Within PBEsol, CsK2CdF5 (space group Immm) is found to have an incompressibility of 38 GPa.
The (3 1 1) face of Po (polonium) (space group #221) (slab thickness = 8.0 Å) was studied in HSE06, where its E_vac − EF equals 4.30 eV.
Si_Ni (site 1 of 2) in SrNi4O8 (space group #166) (substituted fraction x = 1/8) was studied in PBEsol, where its cell parameter a equals 5.613 angstrom, its cell length c equals 17.34 angstrom, its average of the 6 shortest interatomic distances from the doping site equals 1.802 angstrom and its volume change per atom equals -2.622 %.
Within r2SCAN+D3(BJ), neutral Va_Ga (next to 1 N) in Ga5N2PAs2 (space group #8) (30-site supercell, all Δμ = 0 relative to the elemental phases) is found to have an E_f of 2.35 eV.
Within PBEsol, the (100) surface of Ba2IrO4 (space group I4/mmm) (8.0 Å film) is found to have a DOS within ~0.2 eV of EF of 0.948 states/eV per atom.
Neutral Al_Ge in CoAl6Ge2 (space group #157) (27-atom supercell) was studied in PBEsol, where its DOS within ~0.4 eV of EF equals 0.268 states/eV per atom.
A neutral Mo vacancy in a sheet of MnTeMoO6 (36-atom cell) was studied in HISS, where its calculated largest energy gap near the Fermi level equals 3.051 eV, its calculated E_gap (HOMO-LUMO) equals 3.051 eV, its total spin magnetic moment of the cell equals 20 μ_B and its maximum atom-resolved spin moment equals 4.416 μ_B.
Within PBEsol, Rh_Co (next to 6 Co, 5 Ni and 1 Pd) in Co3PdNi4 (space group #6) (substituted fraction x = 1/12) is found to have a cell parameter a of 4.326 angstrom, a cell parameter along the b axis of 2.521 angstrom, a cell length c of 8.172 angstrom, an average of the 12 shortest interatomic distances from the doping site of 2.545 angstrom and a volume change per atom of 1.069 %.
Within PBEsol, a (010)-oriented film of Fe2C (diiron carbide) (~10 Å thick, outermost Fe replaced by Cr) is found to have an E_vac − EF of 4.59 eV.
Within r2SCAN+D3(BJ), LaPd4Sn6 (space group I-42m) is found to have a DOS within ~0.4 eV of EF of 0.468 states/eV per atom.
Within HSE12s, the (100) surface of HfAu5 (space group C2/m) (4.4 Å film) is found to have a DOS within ~0.2 eV of EF of 0.379 states/eV per atom.
Within PBEsol+DMFT, As substituting for Al in τ-MnAl (space group P4/mmm) (1 in 16) is found to have a maximum long-time d-shell magnetic moment in the paramagnetic phase of 2.548 μ_B and a largest instantaneous d-shell magnetic moment of 2.959 μ_B.